According to ωB97X-D3(BJ), gaseous TaCl4(dmae)⁺ (doublet, cation of: tetrachloro(2-dimethylaminoethoxo)tantalum) has a narrowest Cl–Ta–N angle of 83 °, a largest Cl–Ta–N bond angle of 173 °, a narrowest Cl–Ta–O angle of 99 °, a largest Cl–Ta–O bond angle of 151 ° and a nitrogen–tantalum–oxygen angle of 74 °.

At the rev-vdW-DF2 level, a 7-layer stack of H-MoTe2 in AbA BcB CaC AbA BcB CaC AbA stacking (stacking written from the bottom layer up, anion sites capitalized) (remark: not checked against measurements) shows a VBM relative to the vacuum level above of -5.062 eV and an EC − E_vac,top of -4.430 eV.

According to hybrid DFT (HSE06), interstitial Fe in 4H-SiC (P63mc) (net spin 2 μB at charge 0 and 1 μB at charge -1) (remark: such barriers missed their lab check, and real ones can be far lower) has an activation barrier for capture of an electron at charge 0, Marcus model of 0.00 eV.

According to r2SCAN+rVV10, wz-Al0.75Sc0.25N with Ge and compensating vacancies on 6.25% and 2.08% of the cation lattice sites, respectively (unstressed, disorder represented by a single Al32Sc12Ge3N48 quasirandom cell) (remark: this method missed its lab check) has a kt^2 of 15.1 %.

At the ωB97M-V/C-PCM//B3LYP-D4 level, the rupture of the Si–N linkage upon HF2⁻ attack on Si(NHSiH3)3–NH2 (a molecular model of silicon nitride) in aqueous media (3 additional explicit H₂O, etchant at 1 mol L⁻¹, associative reaction path) (remark: this method missed its lab check; the change with temperature is unreliable; ωB97M-V's Si-N barriers are far below those from measured etch rates) shows a log10 of the pseudo-first-order Eyring rate constant per bond in s⁻¹ at 80 °C and 1 mol/L etchant of 3.7.

At the hybrid DFT (HSE06) level, a peroxide-type STH defect (q = +2) in a-InGaZnO (In/Ga/Zn = 2/1/3) (remark: a learned potential made the glass; not checked against measurements, and a related check on crystals missed) shows a SD of ε(+2/0) over sites at the valence band top of 0.16 eV and a SD of ε(+2/0) − E_VBM over sites at the valence band top of 0.14 eV.

According to a mean-field microkinetic model on r2SCAN+rVV10//rev-vdW-DF2 (worse than guessing on published processes), the three-step Co(acac)3/Si2Cl6/H2 thermal ALD process for CoSi2 on Si-terminated CoSi2(111) (doses: 10 Pa for 2 s then 100 Pa for 10 s then 100 Pa for 10 s, with 5 s purges, acac: acetylacetonate) (remark: this model missed its lab check; growth from the precursor alone may be false; the model has no sink for the precursor's carbon, so any that stays limits growth; self-limited growth, off the film's composition, with solid SiO2 favoured) has a net Co GPC at 400 °C of 0.33 atoms/nm² and a net Si GPC at 400 °C of 0.33 atoms/nm².

According to HSE06 band edges on the r2SCAN+rVV10 line-up, a polar orthorhombic Hf0.5Zr0.5O2(111) thin film (space group Pca2_1) with iridium (111) top and bottom electrodes shorted together (single-domain ordered-alloy film of 8 cation layers, abrupt interfaces, fcc-Ir coherently strained to the film, cubic fluorite as the polarization reference) (remark: this method missed its lab check) has an electron Schottky barrier height with polarization pointing away from the interface of 2.58 eV, an electron injection barrier at the electrode to which the polarization points of 2.72 eV, a p-type SBH (polarization away from the interface) of 3.16 eV and a hole barrier height for polarization directed toward the interface of 3.02 eV.